Computed values

ScCrC2 (space group Pmmn) by PBEsol => E_form -0.4 eV atom⁻¹
PbBi2Nb2O9 (lead bismuth niobate) (space group I4/mmm) by r2SCAN => E_form -2.1 eV atom⁻¹
InLuPbS4 (space group Pnma) by r2SCAN => E_form -1.3 eV atom⁻¹
MgP4Rh6 (space group P-6m2), non-spin-polarized by r2SCAN => E_form -0.8 eV atom⁻¹
La7Lu (space group Fm-3m) by r²SCAN+rVV10 => E_form 0.0 eV atom⁻¹
GaLiTi2 (space group Fm-3m) by r2SCAN => E_form -0.2 eV atom⁻¹
BaO8PbW2 (space group I-4) by r2SCAN => E_form -2.5 eV atom⁻¹
TiNb2O7 (titanium niobate) (space group Cm) by r2SCAN => E_form -3.0 eV atom⁻¹